According to LAK on r2SCAN geometries, an In atom (bonded to 5 O; 2.91 Å from the defect) at interstitial H (charge -1; as a hydroxyl; nearest metals Zn at 2.4 Å, Ga at 2.6 Å, In at 2.6 Å, In at 2.9 Å and Zn at 3.2 Å) in a-InGaZnO4 (remark: such values missed their lab check, which had only other elements; a learned potential made the glass; it may ionize in a larger cell; metals trap two of the electrons, and in HSE06 such forms are almost never as stable as charge +1; includes a lasting rearrangement of the glass) has a quadrupole coupling C_Q of ¹¹⁵In of 256 MHz.